r2SCAN with HSE06 band edges run on Cr/Ga2AsP(110) interface (remark: this method failed a lab check: a barrier's change between two contacts on one III–V crystal; this method failed a lab check: a barrier's change between two nitrides or other such compounds on Si or Ge) finished: n-SBH = 0.79 eV, p-SBH = 1.02 eV
r2SCAN with HSE06 band edges run on TaNi2/3C-SiC(001) interface (remark: this method failed its lab check) finished: n-SBH = 0.67 eV, p-SBH = 1.55 eV